Relaxed structures from a DFT study of these cases:
- solid Pd(C11H21N2)2 (C11H21N2 has SMILES CC(=CC(C)=NC(C)C)[N-]C(C)C); molecular crystal
- gaseous Pd(C11H21N2)2 (C11H21N2 has SMILES CC(=CC(C)=NC(C)C)[N-]C(C)C)

They can include metastable forms, forms that only their symmetry keeps from distorting, and reference structures, such as a clean host or a free molecule. Many lattices were held, and may come from another functional.

The crystal (Pd(C11H21N2)2), relaxed in rev-vdW-DF2 with the lattice free:
{"group": "P-1", "cell": {"a": 8.063, "b": 9.613, "c": 16.619, "alpha": 95.42, "beta": 97.1, "gamma": 114.54}, "sites": [["C", "2i", 0.0056, 0.7405, 0.1552], ["C", "2i", 0.0116, 0.7183, 0.6447], ["C", "2i", 0.0256, 0.8815, 0.6671], ["C", "2i", 0.053, 0.7669, 0.9221], ["C", "2i", 0.108, 0.3498, 0.5676], ["C", "2i", 0.1362, 0.3146, 0.1133], ["C", "2i", 0.1456, 0.9393, 0.9197], ["C", "2i", 0.146, 0.4028, 0.6608], ["C", "2i", 0.1827, 0.7161, 0.1677], ["C", "2i", 0.2073, 0.843, 0.4401], ["C", "2i", 0.2149, 0.4749, 0.1462], ["C", "2i", 0.2282, 0.0013, 0.68], ["C", "2i", 0.2463, 0.0783, 0.3813], ["C", "2i", 0.2826, 0.7227, 0.4417], ["C", "2i", 0.2902, 0.3673, 0.5421], ["C", "2i", 0.3219, 0.9862, 0.4189], ["C", "2i", 0.3448, 0.8584, 0.1502], ["C", "2i", 0.3468, 0.7498, 0.9456], ["C", "2i", 0.3523, 0.1766, 0.3225], ["C", "2i", 0.3616, 0.731, 0.8542], ["C", "2i", 0.3697, 0.5314, 0.2202], ["C", "2i", 0.4385, 0.6599, 0.989], ["H", "2i", 0.021, 0.3939, 0.6844], ["H", "2i", 0.0231, 0.1135, 0.2738], ["H", "2i", 0.0244, 0.8441, 0.1972], ["H", "2i", 0.0275, 0.2438, 0.9088], ["H", "2i", 0.0401, 0.9839, 0.912], ["H", "2i", 0.0603, 0.4276, 0.5367], ["H", "2i", 0.0746, 0.7108, 0.5903], ["H", "2i", 0.0854, 0.6906, 0.6965], ["H", "2i", 0.1133, 0.3598, 0.8325], ["H", "2i", 0.1331, 0.3703, 0.3683], ["H", "2i", 0.1995, 0.3301, 0.6924], ["H", "2i", 0.2097, 0.2475, 0.1336], ["H", "2i", 0.2138, 0.7063, 0.2331], ["H", "2i", 0.2223, 0.967, 0.8684], ["H", "2i", 0.2357, 0.6416, 0.3832], ["H", "2i", 0.2393, 0.6527, 0.4907], ["H", "2i", 0.2431, 0.1174, 0.7043], ["H", "2i", 0.2452, 0.0037, 0.9768], ["H", "2i", 0.2509, 0.5243, 0.677], ["H", "2i", 0.2767, 0.3371, 0.4756], ["H", "2i", 0.2777, 0.0076, 0.6209], ["H", "2i", 0.2864, 0.1256, 0.2579], ["H", "2i", 0.2919, 0.607, 0.8275], ["H", "2i", 0.2963, 0.7917, 0.8187], ["H", "2i", 0.3129, 0.8805, 0.0877], ["H", "2i", 0.3156, 0.5279, 0.2783], ["H", "2i", 0.3165, 0.9695, 0.7234], ["H", "2i", 0.3398, 0.2907, 0.5721], ["H", "2i", 0.3592, 0.294, 0.332], ["H", "2i", 0.3597, 0.5348, 0.9655], ["H", "2i", 0.3683, 0.9603, 0.1944], ["H", "2i", 0.3955, 0.4881, 0.5617], ["H", "2i", 0.4192, 0.3033, 0.0233], ["H", "2i", 0.424, 0.8748, 0.9721], ["H", "2i", 0.4348, 0.7813, 0.4526], ["H", "2i", 0.4409, 0.4557, 0.2197], ["H", "2i", 0.4443, 0.6759, 0.0556], ["H", "2i", 0.4636, 0.0074, 0.4136], ["H", "2i", 0.4725, 0.6512, 0.2214], ["H", "2i", 0.4744, 0.8447, 0.1563], ["H", "2i", 0.4919, 0.2233, 0.1529], ["H", "2i", 0.4942, 0.1857, 0.3304], ["N", "2i", 0.0369, 0.8109, 0.4544], ["N", "2i", 0.0856, 0.0752, 0.394], ["N", "2i", 0.1503, 0.5697, 0.1171], ["N", "2i", 0.1505, 0.6951, 0.9536], ["Pd", "1b", 0, 0, 0.5], ["Pd", "1c", 0, 0.5, 0]]}

A free molecule (22 C, 42 H, 4 N and 1 Pd atoms), relaxed in rev-vdW-DF2:
69
pbc="F F F"
H 0.234 0.814 4.047
H -0.234 -0.814 -4.047
H -2.806 2.311 2.861
H -1.447 3.407 3.205
H -1.704 1.984 4.229
H 3.495 0.048 2.797
H 2.462 0.419 4.206
H 3.218 1.732 3.286
H -3.495 -0.048 -2.797
H -2.462 -0.419 -4.206
H -3.218 -1.732 -3.286
H 2.806 -2.311 -2.861
H 1.447 -3.407 -3.205
H 1.704 -1.984 -4.229
H -1.651 3.729 -1.483
H -0.948 2.089 -1.648
H -0.078 3.342 -0.729
H -3.794 1.746 0.857
H -3.197 1.205 -0.735
H -3.774 2.879 -0.516
H 2.882 0.173 -1.439
H 3.65 1.776 -1.59
H 1.868 1.617 -1.593
H 2.742 3.135 1.744
H 1.935 3.409 0.185
H 3.718 3.395 0.274
H -2.882 -0.173 1.439
H -3.65 -1.776 1.59
H -1.868 -1.617 1.593
H -2.742 -3.135 -1.744
H -1.935 -3.409 -0.185
H -3.718 -3.395 -0.274
H 1.651 -3.729 1.483
H 0.948 -2.089 1.648
H 0.078 -3.342 0.729
H 3.794 -1.746 -0.857
H 3.197 -1.205 0.735
H 3.774 -2.879 0.516
H -1.881 3.391 0.967
H 3.719 0.975 0.775
H -3.719 -0.975 -0.775
H 1.881 -3.391 -0.967
C 0.255 0.889 2.959
C -0.255 -0.889 -2.959
C -0.841 1.523 2.316
C 1.504 0.782 2.316
C -1.504 -0.782 -2.316
C 0.841 -1.523 -2.316
N -1.005 1.483 1.004
N 1.617 0.784 0.986
N -1.617 -0.784 -0.986
N 1.005 -1.483 -1.004
C -1.759 2.348 3.194
C 2.739 0.744 3.195
C -2.739 -0.744 -3.195
C 1.759 -2.348 -3.194
C -1.076 2.945 -0.966
C -3.229 2.052 -0.036
C 2.801 1.227 -1.154
C 2.8 2.928 0.666
C -2.801 -1.227 1.154
C -2.8 -2.928 -0.666
C 1.076 -2.945 0.966
C 3.229 -2.052 0.036
C -1.806 2.508 0.307
C 2.79 1.42 0.36
C -2.79 -1.42 -0.36
C 1.806 -2.508 -0.307
Pd 0 0 0

A free molecule (22 C, 42 H, 4 N and 1 Pd atoms), relaxed in rev-vdW-DF2:
69
pbc="F F F"
H -0.349 3.905 -1.609
H 0.092 -3.859 1.211
H -3.561 2.341 -1.924
H -2.594 2.511 -3.408
H -2.541 3.785 -2.179
H 1.821 4.239 -1.955
H 2.39 3.046 -3.138
H 3.065 3.042 -1.495
H -2.411 -2.87 3.032
H -3.248 -2.663 1.481
H -2.102 -4.014 1.713
H 3.401 -2.71 1.162
H 2.757 -2.783 2.815
H 2.263 -4.005 1.627
H -2.436 -2.144 -2.843
H -1.315 -1.976 -1.455
H -0.885 -1.275 -3.035
H -3.333 -0.982 -0.164
H -4.345 -1.092 -1.629
H -4.168 0.466 -0.786
H 3.494 -1.498 -2.311
H 1.882 -1.691 -1.557
H 3.218 -0.965 -0.634
H 1.591 1.145 -4.066
H 1.114 -0.533 -3.723
H 2.778 -0.176 -4.263
H -2.824 1.477 0.68
H -3.03 1.927 2.395
H -1.401 1.889 1.654
H -1.546 -1.102 3.942
H -0.841 0.51 3.692
H -2.532 0.355 4.244
H 3.047 0.477 3.911
H 1.345 0.776 3.462
H 1.892 -0.884 3.8
H 3.208 1.236 0.242
H 1.91 1.913 1.249
H 3.579 1.811 1.888
H -2.775 0.311 -2.887
H 3.265 0.984 -2.141
H -3.22 -0.551 2.066
H 3.46 -0.678 1.781
C -0.252 2.827 -1.484
C 0.083 -2.769 1.177
C -1.413 2.035 -1.651
C 1.036 2.266 -1.611
C -1.143 -2.114 1.424
C 1.32 -2.095 1.325
N -1.437 0.751 -1.332
N 1.279 0.97 -1.411
N -1.273 -0.797 1.275
N 1.443 -0.781 1.167
C -2.599 2.698 -2.321
C 2.14 3.196 -2.075
C -2.29 -2.957 1.94
C 2.501 -2.941 1.755
C -1.72 -1.469 -2.346
C -3.638 -0.453 -1.076
C 2.764 -1.033 -1.63
C 1.941 0.19 -3.647
C -2.385 1.392 1.68
C -1.762 -0.084 3.589
C 2.188 0.076 3.35
C 2.825 1.301 1.267
C -2.416 -0.162 -1.955
C 2.367 0.334 -2.176
C -2.227 -0.059 2.123
C 2.535 -0.075 1.86
Pd 0.02 0.061 -0.063
